DFT results

r2SCAN predicts that Mo2Ti in Fd-3m has a volumetric mass density of 7.876 g/cm3, an average distance from each atom to its closest neighbor of 2.765 angstrom, a length of lattice vector a of 7.395 angstrom and an average distance from the Ti site to its 16 nearest neighbors of 3.100 angstrom. r2SCAN gives Rh5Pd2Zn in I4/mmm a volumetric mass density of 11.73 g/cm3, an average distance from each atom to its closest neighbor of 2.681 angstrom, a length of lattice vector a of 3.813 angstrom, a cell length c of 15.44 angstrom and an average distance from the Rh site to its 12 nearest neighbors of 2.702 angstrom. r2SCAN+rVV10 gives Pt4TaS6Se4 in P3m1 a volumetric mass density of 8.030 g/cm3, an average distance from each atom to its closest neighbor of 2.450 angstrom, a length of lattice vector a of 3.578 angstrom, a cell length c of 27.40 angstrom and an average distance from the Pt site to its 6 nearest neighbors of 2.430 angstrom. r2SCAN gives ZnCrHf2 in P4/mmm a volumetric mass density of 11.45 g/cm3, an average distance from each atom to its closest neighbor of 2.786 angstrom, a length of lattice vector a of 3.259 angstrom, a cell length c of 6.480 angstrom and an average distance from the Hf site to its 14 nearest neighbors of 3.004 angstrom. r2SCAN gives CoGe4 in P3121 a volumetric mass density of 7.181 g/cm3, an average distance from each atom to its closest neighbor of 2.442 angstrom, a length of lattice vector a of 6.055 angstrom, a cell length c of 7.634 angstrom and an average distance from the Co site to its 8 nearest neighbors of 2.456 angstrom. r2SCAN gives rock-salt InP in Fm-3m a volumetric mass density of 5.831 g/cm3, an average distance from each atom to its closest neighbor of 2.748 angstrom, a length of lattice vector a of 5.497 angstrom and an average distance from the P site to its 6 nearest neighbors of 2.748 angstrom. As measured, InP (zincblende, F-43m) has a density of 4.78 g/cm³. r2SCAN gives Zn2Ir2La in I4/mmm a volumetric mass density of 11.45 g/cm3, an average distance from each atom to its closest neighbor of 2.650 angstrom, a length of lattice vector a of 4.184 angstrom, a cell length c of 10.83 angstrom and an average distance from the Ir site to its 5 nearest neighbors of 2.541 angstrom. r2SCAN gives Hg4SnSe2Te3 in R-3m a volumetric mass density of 8.957 g/cm3, an average distance from each atom to its closest neighbor of 2.981 angstrom, a length of lattice vector a of 4.243 angstrom, a cell length c of 52.16 angstrom and an average distance from the Hg site to its 6 nearest neighbors of 3.022 angstrom.